First-principles data

rev-vdW-DF2//r2SCAN+rVV10 predicts that (cyclopentadienyl)tris(dimethylamido)hafnium adsorbed on a full inhibitor layer of thiophene (bound by thiophene → C4H4S*; 2.7 per nm²), less one molecule per cell, on bare (110) face of tungsten (1.48 nm² cell) (remark: not checked against measurements; its electronic state is in doubt) has a molecular adsorption energy (negative if bound) of -0.90 eV.
optB88-vdW//r2SCAN+rVV10 gives tetrakis(dimethylamido)molybdenum adsorbed on a full inhibitor layer of butanethiol (bound by BuSH → C4H9S* + ½ H2; 5.9 per nm²) on bare Mo(110) (1.54 nm² cell) (remark: not checked against measurements) a molecular adsorption energy (negative if bound) of -0.65 eV.
r2SCAN+rVV10 predicts that tricarbonyl(trimethylenemethane)ruthenium adsorbed on a full inhibitor layer of HCOOH (bound by HCOOH + OH* → CHO2* + H2O; 4.1 per nm²), less one molecule per cell, on a-SiO<sub>2</sub> with an OH site density of 4.1 sites/nm² (1.45 nm² cell) (remark: not checked against measurements; one patch of a glass that a learned potential made; the slab has a lower form) has a molecular adsorption energy (negative if bound) of -0.60 eV.
rev-vdW-DF2//r2SCAN+rVV10 gives MoOCl4 adsorbed on a full inhibitor layer of bis(dimethylamino)dimethylsilane (bound by SiMe2(NMe2)2 + H* → SiC4H12N* + C2H7N; 1.8 per nm²) on a-Al<sub>2</sub>O<sub>3</sub> with an OH site density of 7.2 sites/nm² (1.11 nm² cell) (remark: not checked against measurements; one patch of a glass that a learned potential made; the slab has a lower form) a molecular adsorption energy (negative if bound) of -0.67 eV.
r2SCAN+rVV10 gives (cyclopentadienyl)tris(dimethylamido)hafnium adsorbed on a full inhibitor layer of N,N-dimethylaniline (bound by PhNMe2 → C8H10N* + ½ H2; 1.9 per nm²), less one molecule per cell, on bare (0001) face of ruthenium (1.57 nm² cell) (remark: not checked against measurements) a molecular adsorption energy (negative if bound) of -1.41 eV.
rev-vdW-DF2//r2SCAN+rVV10 gives Mo(CO)6 adsorbed on a full inhibitor layer of butyltrihydroxysilane (bound by Si(nBu)(OH)3 + NH2* → SiC4H11O3* + NH3; 3.4 per nm²) on amorphous Si3N4 with 4.3 NH2 and 4.3 NH per nm² (1.16 nm² cell) (remark: not checked against measurements; one patch of a glass that a learned potential made; the slab has a lower form) a molecular adsorption energy (negative if bound) of -0.42 eV.
r2SCAN+rVV10 gives tetrakis(dimethylamido)hafnium adsorbed on TiN(100) (clean surface) (1.16 nm² cell) (remark: not checked against measurements) a molecular adsorption energy (negative if bound) of -3.03 eV.
ωB97M-V//r2SCAN+rVV10 predicts that tetrakis(dimethylamido)hafnium adsorbed on a full inhibitor layer of trimethoxy(propyl)silane (bound by Si(nPr)(OMe)3 + H* → SiC5H13O2* + CH4O; 2.5 per nm²), less one molecule per cell, on a-HfO<sub>2</sub> with an OH site density of 6.7 sites/nm² (1.19 nm² cell) (remark: not checked against measurements; one patch of a glass that a learned potential made) has a molecular adsorption energy (negative if bound) of -1.05 eV.
r2SCAN+rVV10 predicts that WCl5 adsorbed on bare (111) face of copper (0.88 nm² cell) has a molecular adsorption energy (negative if bound) of -2.83 eV.
optB88-vdW//r2SCAN+rVV10 gives tricarbonyl(trimethylenemethane)ruthenium adsorbed on a full inhibitor layer of bis(dimethylamino)dimethylsilane (bound by SiMe2(NMe2)2 + H* → SiC4H12N* + C2H7N; 3.1 per nm²), less one molecule per cell, on a-Ta<sub>2</sub>O<sub>5</sub> with an OH site density of 4.7 sites/nm² (1.27 nm² cell) (remark: not checked against measurements; one patch of a glass that a learned potential made; the slab has a lower form) a molecular adsorption energy (negative if bound) of -0.70 eV.
HSE06-D3(BJ)//r2SCAN+rVV10 predicts that MoO2Cl2 adsorbed on a full inhibitor layer of 3-hexyne (bound by hexyne + H* → C6H11*; 2.7 per nm²), less one molecule per cell, on a-TiO<sub>2</sub> with an OH site density of 4.1 sites/nm² (1.46 nm² cell) (remark: not checked against measurements; includes a rearrangement of the surface; one patch of a glass that a learned potential made) has a molecular adsorption energy (negative if bound) of -1.03 eV.